Crystal, Symmetry, Functional, Atomic volume [Å³ per atom]
rhombohedral ordered K0.5Li0.5Cl0.5I0.5, R3m, PET-MAD-S 1.6+D3(BJ) (machine-learned potential), 27.9